{"compound": "low-density amorphous InGaZnO₄ (5.53 g/cm³)", "system": "O vacancy (charge +1; the missing O was bonded to 3 In and 1 Ga; nearest metals Ga at 2.2 Å, In at 2.3 Å, In at 2.4 Å, In at 2.8 Å and In at 3.0 Å)", "method": "r2SCAN", "remark": "not checked against measurements; a learned potential made the glass; this form is never the stable one in HSE06", "In, Ga and H hyperfine-induced ESR width (SD of the full spectrum about its centre) [mT]": 530.8, "root-mean-square width of the entire electron spin resonance spectrum arising from indium, gallium and hydrogen hyperfine interactions (neglecting the nucleus that broadens it most) [mT]": 4.6, "normalized participation ratio of the spin density (~170-atom cell)": 0.033}